Computed values

When TiRuO3 (R-3) is calculated with HISS, the conduction-band effective mass is 1.48 m_e.